First-principles data

Calculations on the Nb-Ag-Bi compound Nb6AgBi in #129 with DFT (r2SCAN) yield a net spin moment of 0.00 Bohr magnetons per atom. Calculations on bismuth rhodium selenide (BiRhSe) in #198 with r2SCAN+rVV10 yield a calculated band-gap energy of 0.46 eV. With hybrid DFT (HSE06), we obtain for KHTeO3 in #14 a calculated smallest valence-to-conduction band separation at the same k-point of 4.48 eV and a calculated SOC-corrected band gap of 3.64 eV. Calculations on strontium gallium selenide (Sr2Ga2Se5) in #61 with r2SCAN+rVV10 yield an enthalpy of formation of -1.48 eV per atom. With DFT (r2SCAN), we obtain for the (01-15) facet of rubidium potassium tin oxide (RbKSn2O3) in #166 a surface energy per unit area of 0.47 J m-2. With DFT (r2SCAN), we obtain for the (0001) facet of lanthanum niobium sulfide (LaNb4S8) in #194 a surface energy per unit area of 0.72 J m-2. With DFT (r2SCAN), we obtain for the (0001) facet of thorium beryllium gallium silicide (Th5Be4Ga2Si5) in #187 a WF of 4.56 eV. Calculations on LaBi3O4S2 in #6 with DFT (r2SCAN) yield a calculated smallest valence-to-conduction band separation at the same k-point of 2.05 eV. Calculations on the (21-34) surface of CaMgTe2 in R-3m with r2SCAN+rVV10 yield a surface energy per unit area of 0.58 J m-2. Calculations on yttrium cadmium tungsten oxide (Y2CdWO7) in #63 (ion: O, by: vacancy, directions: 1) with a search for hops corrected in HSE06 (with a learned potential, which alone relaxed some or all structures) yield a HSE06 migration energy for vacancy-mediated O diffusion along the most favorable pathway of 1.81 eV. With r2SCAN+rVV10, we obtain for Hg2Mo3I8 in P-1 a crystallographic density D_x of 6.35 g/cm^3, an energy above the convex hull of competing phases of 20 meV atom⁻¹ and a cohesive energy per atom of 2.77 eV per atom. Calculations on SrCaHf2O6 in R3 with DD-RSH-CAM with spin-orbit coupling yield a calculated excess of the smallest direct bandgap over the fundamental bandgap at the DD-RSH-CAM level of 0.03 eV. Calculations on lithium strontium oxide (Li2SrO2) in #62 with DFT (r2SCAN) yield a shear modulus of 49 GPa and a Young's modulus (Y) of 124 GPa. With r2SCANh, we obtain for Ca4ZrN4 in I4/m a net spin moment of 0.00 Bohr magnetons per atom. With DFT (r2SCAN), we obtain for the (110) surface of Y3Zr2Sn2Sb in Cmcm a r2SCAN E_ads(CH4, molecular) of -0.08 eV. With r2SCAN+rVV10, we obtain for Na2Ta3Ru8In2Sn5 in #123 a weighted surface energy of the Wulff shape of 1.05 J m-2, an area fraction of the dominant facet family in the Wulff shape of 59 %, a flatness of the crystal's equilibrium form of 2.97, a crystal elongation from the Wulff construction of 1, a sphericity of the Wulff shape of 0.75 and an E_form (5 nm NP) of -0.148 eV per atom. With DFT (r2SCAN), we obtain for the Ta-W-Ir compound TaW3Ir4 in #25 a shear modulus of 166 GPa and a Young's modulus (Y) of 429 GPa. With DFT (r2SCAN), we obtain for lead scandium hafnium nitride (Pb2ScHf3N3) in #25 a net spin moment of 0.00 Bohr magnetons per atom. Calculations on zirconium gallium aluminum silicide (ZrGaAlSi) in #119 with DFT (r2SCAN) yield a shear modulus of 67 GPa and a Young's modulus (Y) of 168 GPa. With DFT (r2SCAN), we obtain for the (116) facet of La-Ga compound LaGa6 in #139 a WF of 4.05 eV. Calculations on RbCuZrS3 in Cmcm with DFT (r2SCAN) yield an enthalpy of formation of -1.49 eV per atom. With DFT (r2SCAN), we obtain for calcium ruthenium aluminum boride (Ca2Ru2Al2B) in #123 a shear modulus of 54 GPa and a Young's modulus (Y) of 128 GPa. Calculations on Ba6P2S3 in #164 with r2SCAN+rVV10 yield an average volume per atom of 34.4 Å³/atom. Calculations on titanium telluride (Ti3Te2) in #139 with r2SCAN+rVV10 yield a largest atom-resolved magnetic moment of 0.94 Bohr magnetons, a volume magnetization μ_0M of 0.00 T, a magnitude of the spin polarisation of the Fermi-level density of states of 0.00 % and an energy gain of the FM state over the most stable alternative spin configuration of -46 meV per magnetic atom.